Calculated properties

Ga2NAs (P3m1, trigonal) by LAK => average volume per atom 17.5 Å³/atom
Ta3Nb4WC4 (P3m1, trigonal) by MACE-MPA-0 (machine-learned potential) => average volume per atom 13.8 Å³/atom